thermal ALD of NiAl on Al/Ni-terminated NiAl(110) from Ni(iPr-dad)2, then AlI3, then H2, doses: 10 Pa for 2 s then 100 Pa for 10 s then 100 Pa for 10 s, with 5 s purges, iPr-dad: 1,4-diisopropyl-1,4-diazabutadiene | a mean-field microkinetic model on r²SCAN+rVV10//rev-vdW-DF2 (worse than guessing on published processes) (remark: this model missed its lab check; the model has no sink for the precursor's carbon, so any that stays limits growth) | bottom of the ALD process temperature window, scan of 50–400 °C 375 °C
amorphous InGaZnO4, O atom (neighbours Ga at 1.85 Å (which has 4 O), Ga at 1.86 Å (4 O), Zn at 2.00 Å (4 O); 2.83 Å from the defect) at an O vacancy (charge +2; the missing O was bonded to 1 In and 2 Ga; nearest metals In at 2.1 Å, Ga at 2.6 Å, Ga at 2.7 Å, Ga at 2.8 Å and Zn at 3.0 Å) | r2SCAN (remark: such values missed their lab check; a learned potential made the glass; includes a lasting rearrangement of the glass) | nuclear quadrupole coupling constant C_Q of ¹⁷O 5.17 MHz | EFG asymmetry parameter η 0.77
a-SiO₂ with a surface OH coverage of 4.1 per nm², (cyclopentadienyl)tris(dimethylamido)hafnium adsorbed, lateral cell area: 1.45 nm² | transition-state theory on HSE06-D3(BJ)//r²SCAN+rVV10 (remark: not checked against measurements; one patch of a glass that a learned potential made; the slab has a lower form) | Arrhenius activation energy of molecular desorption at 250 °C 1.28 eV | log10 of the molecular desorption rate constant in s⁻¹ at 150 °C 5.4 | log10 of the molecular desorption rate constant in s⁻¹ at 250 °C 8.3 | log10 of the molecular desorption rate constant in s⁻¹ at 350 °C 10.3 | log10 of the molecular desorption rate constant in s⁻¹ at 450 °C 11.7
H-passivated Si(111) surface with one H per top-layer Si, ordered monolayer of the alkene C6H12 (Si-H* + R-CH=CH2 → Si-CH2CH2R*, R = butyl), molecular coverage 3.91 nm⁻², 2 per periodic cell | rev-vdW-DF2 (remark: this kind of calculation missed its lab check) | molecular layer thickness, taken as the vertical distance from the uncoated surface's top atom to the layer's top atom, H not counted 7.1 Å
wurtzite-type Zn₀.₆₇Mg₀.₃₃O containing Y at 12.5% of cation sites and charge-balancing cation vacancies at 6.25% of cation sites, zero stress, one Zn₂₃Mg₁₆Y₆O₄₈ special quasirandom structure (SQS), single-domain | r2SCAN (remark: not checked against measurements) | piezoelectric stress constant e33 1.58 C/m² | piezoelectric stress constant e31 -0.60 C/m² | piezoelectric stress constant e15 -0.52 C/m² | e31,f -1.50 C/m²
cubic Ir (#225), unsupported (110) film with a thickness of 0.68 nm, made, slab of 5 atomic layers, ordered Cl adlayer (9.5 atoms/nm²) on the top surface, 300 K, transport along [11̄0] | PBEsol + non-self-consistent spin-orbit coupling on rescaled r²SCAN geometries (remark: not checked against measurements; functionals differ widely on its moments; the adsorbed atoms are so close that they probably repel and overlap) | ballistic conductance per unit width 12.2 G₀/nm | G_ballistic/A 1.39 ×10¹⁵ S/m² | ballistic conductance per area normalized to the bulk value 0.718 | σ/σ_bulk (same constant τ) 0.438 | ballistic conductance relative to the clean film along the same crystal direction 1.03
non-polar orthorhombic (Pbcn) Hf0.5Zr0.5O2 with S on 3.12% of the anion sites, fully relaxed, single Hf₁₆Zr₁₆O₆₂S₂ SQS | r2SCAN (remark: not checked against measurements) | energy relative to the polar orthorhombic Pca2_1 phase 10.6 meV per formula unit
bare AlN(10-10), band of the Al-N stretch of N bonded to Al and two C (mixed with the motion of the slab's own bonds; one mode per cell) at the reacting site after the step SiMe3(NMe2) → SiMe3* + NMe2*, lateral cell size 0.9 nm² | PBEsol (remark: not checked against measurements; the product may have lower forms) | I_IR per cell (E ⊥ surface) 0.8 km/mol
SiO2 on Si(110), Si dangling bond (backed by three Si, a centre of the Pb family) (charge 0; spin moment 1 μB; 1.0 Å into the Si from the interface; nearest its centre are Si at 0.0 Å, Si at 2.3 Å and Si at 2.3 Å) in a stack | PBEsol on HSE06 geometries (remark: atoms' shifts narrowly missed their lab check; one small model of the interface) | change in initial-state O 1s binding energy caused by the defect at one atom 3.9 Å from its centre 0.00 eV | defect-induced initial-state O 1s binding-energy shift averaged over 2 atoms 4.1 Å from the defect center 0.00 eV | change in initial-state O 1s binding energy caused by the defect at one atom 4.2 Å from its centre 0.00 eV
MoBr₄(g) + 2 HCOOH(g) → Mo(s) + 2 CO₂(g) + 4 HBr(g) | ωB97M-V with measured sublimation enthalpies (remark: this method missed its lab check) | ΔH_rxn(298 K) -0.48 eV
an isolated pair of neutral Co and Tl atoms, lowest electronic state found, relative to the separate atoms | scalar-relativistic r²SCAN (remark: not checked against measurements) | interaction potential at an internuclear distance of 0.35 Å 7771.3 eV | interaction potential at an internuclear distance of 0.4 Å 5297.9 eV | interaction potential at an internuclear distance of 0.45 Å 3740.6 eV | interaction potential at an internuclear distance of 0.5 Å 2701.9 eV | interaction potential at an internuclear distance of 0.6 Å 1440.5 eV | interaction potential at an internuclear distance of 0.7 Å 797.9 eV
cubic CoSi₂ (cobalt silicide) (#225), Ge randomly substituted for Si, concentration 9% on the silicon sublattice, 5.8 per 100 sites overall | PBEsol | closest Ge···Ge contact 2.69 Å | d_min(Ge–Co) 2.31 Å | d_min(Ge–Si) 2.64 Å | closest Co···Co contact 3.68 Å | d_min(Co–Si) 2.26 Å | closest Si···Si contact 2.61 Å
wurtzite GaN doped with 8.33% In on the cation sites, (0001) thin film under 0% biaxial strain, one quasirandom Ga₄₄In₄N₄₈ supercell | LDA (remark: not checked against measurements) | ε_11^S (static, ⊥ c) 10.01 | static relative permittivity ε_r along c at constant strain 11.05
alpha-Al₂O₃, oxygen-site bromine, most stable geometry for each charge state | HSE06 (remark: not checked against measurements) | lowest principal value of the elastic dipole tensor for q = +1, E_F = E_VBM (positive = expansive) 16.3 eV | P_2 (principal elastic dipole components ordered P_1 ≤ P_2 ≤ P_3, positive = expansive), q = +1, E_F = E_VBM 23.5 eV | largest principal elastic dipole component, q = +1, Fermi level referenced to and set at the VBM (positive sign for lattice dilation) 38.0 eV
single Rh adatom supported on a MoS₂ monolayer sheet | transition-state theory on PBEsol with r²SCAN+rVV10's prefactor (remark: the same calculation in r2SCAN+rVV10 missed its lab check on barriers) | adatom hop rate per path along the easy diffusion direction at 25 °C 0.012 s⁻¹ | adatom hop rate per path along the easy diffusion direction at 100 °C 10 s⁻¹ | adatom hop rate per path along the easy diffusion direction at 250 °C 24000 s⁻¹ | adatom hop rate per path along the easy diffusion direction at 400 °C 1.7e+06 s⁻¹
bare Co(0001), surface Co atom (bonded to 9 Co, and to Cl of the adsorbate; 0.1 Å above the adsorbate-free surface's top heavy atom; one of 7 alike) beside the adsorbed product of the step MoOCl4 → MoOCl3* + Cl*, coverage 1.19 per nm² | r²SCAN ΔSCF on r²SCAN+rVV10 geometries (remark: its lab check passed, but had no case like this; its calibration, in a metal, may not carry over; the product may have lower forms; about the mean of a spin-split line) | Co 2p3/2 core-level binding energy relative to E_F (calibrated against one experimental peak) 778.25 eV